Crystal, Case, Method, Remark, Position of the band's lowest-lying mode in the harmonic approximation [1/cm], Upper end of the band's harmonic frequency range [1/cm]
otherwise H-covered Si(001)-2×1, "band of the Sb-H stretch of SbH2 bonded to Ge (2 modes per cell) at the reacting site after the step SbH3(g) → SbH2* + H* (at the two atoms of one dimer (bare Ge and bare Ge)), 2.4 nm² cell", r2SCAN+rVV10, the product may have lower forms, 1927, 1933